First-principles data

PBEsol gives W4MoN5 (space group P-6m2) (-0.5% biaxial strain in the (11-20) plane) a DOS near EF (about ±0.2 eV) of 0.516 states/eV per atom, an E_strain of 1.369 meV/atom and an average in-plane stress (tensile positive) of -4.091 GPa.